Q: What does SevenNet-l3i5 (machine-learned potential) give for a neutral Ni vacancy in B20 NiSi (P213) (32-atom cell, Si-rich)?
A: The formation enthalpy is -0.02 eV.